DFT results

Task: estimate the DD-PBE0 on HSE06 geometries result for an oxygen vacancy in hafnia (Pca21, #29) (charge -1, spin 1/2, on the O site with 4 Hf at a mean 2.18 Å, about C1 symmetry, nucleus: Hf with 6 O at 2.10 to 2.22 Å, 3.31 Å from the atom with the most spin) (remark: hardly checked against measurements for such a metal; the electron may be partly the host's own; the orbital term is left out, and may be large; the isotropic part lacks core polarization).
Answer: isotropic ¹⁷⁷Hf hyperfine coupling a -18.8 MHz and axial ¹⁷⁷Hf hyperfine coupling b (A∥ = a + 2b) 5.40 MHz